First-principles data

At the HSEsol level, the Ta-V-Pt compound TaVPt₂ [C2/m, no. 12] shows a calculated band-gap energy of 0.00 eV.

According to r²SCAN, a neutral O interstitial in TiPt [P4/mmm] (32-atom cell) has a N(E) within ~0.4 eV of EF of 0.903 states/eV per atom.

According to optB86b-vdW, the (010) surface of VW2GeSi5 [Fmm2] (20.4 Å film) has a vacuum work function of 4.51 eV.

According to PET-OMat-S (machine-learned potential), the Co-Au-Cu-Sn compound Co₂AuCu₃Sn₆ [P312, no. 149] has an incompressibility of 88 GPa.

According to r²SCAN, a neutral Al vacancy (site 1 of 6) in Al3PAsSb [P1] (48-atom cell, from the pure elements) (remark: doubtful) has an E_form of 4.22 eV.

According to HSE06, indium incorporated on the manganese sublattice (In_Mn) in magnesium manganese hafnium selenide MgMnHfSe₄ [Imma, no. 74] (substituted fraction x = 1/4) (remark: doubtful: the moment doesn't fit the electron count, so bands are partly filled on this k-mesh) has a calculated width of the largest electronic gap close to EF of 0.819 eV, a calculated HOMO-LUMO gap of 0.000 eV, a total spin magnetic moment of the cell of 5 μ_B and a highest spin magnetic moment among all atomic sites of 4.581 μ_B.

At the LDA level, a nanosheet of molybdenum vanadium sulfide MoVS₄ [Cm, no. 8] (number of layers: 2) shows a N(E) within ~0.2 eV of EF of 0.536 states/eV per atom.

According to GW (G0W0 from r2SCAN), the neutral argon interstitial (Arᵢ) in Cl1 I2 Li3 [Imm2, no. 44] (30-site supercell) has a calculated width of the largest electronic gap close to EF of 6.565 eV and a calculated HOMO-LUMO gap of 6.565 eV.

According to r2SCANh, germanium incorporated on the gallium sublattice (Ge_Ga) (next to 1 Ga and 3 Se) in Ga3 In1 S2 Se2 [P3̄m1, no. 164] (substituted fraction x = 1/18) has a calculated HOMO-LUMO gap of 0.129 eV and a highest spin magnetic moment among all atomic sites of 0.135 μ_B.

At the PBEsol level, Sn substituting for Mg (site 1 of 3) in Ca6Mg5Al [C2/m] (1 in 10) shows a N(E) within ~0.4 eV of EF of 0.700 states/eV per atom.

According to optB88-vdW, the barium gallium oxide Ba₆Ga₂O [P2₁/c, no. 14] has a N(E) within ~0.4 eV of EF of 0.936 states/eV per atom.

At the PBEsol level, the iron cobalt rhodium arsenide FeCo₃Rh₄As₈ [Cm, no. 8] shows a volume of 14.1 Å³/atom.

According to r²SCAN, a (110)-oriented film of Y-Sc-Ni compound YSc₂Ni₃ (approx. thickness 9 Å, Hf instead of the outermost Sc) has a vacuum work function of 3.46 eV.

At the r²SCAN level, the neutral copper interstitial (Cuᵢ) in Ba1 Fe1 O8 S2 [P3̄, no. 147] (36-atom cell, chemical potentials of the pure elements) shows an E_form of 3.08 eV.

At the LDA level, the Fe-Al compound Fe₅Al₈ [I4̄3m, no. 217] (remark: doubtful: it includes the strain energy of another functional's geometry) shows a heat of formation of -0.32 eV per atom.

At the r²SCAN level, the (110) surface plane of cobalt nickel zinc germanide CoNiZnGe [F4̄3m, no. 216] (6.0 Å thick) (remark: doubtful) shows a net magnetic moment μ of 0.34 Bohr magnetons per atom.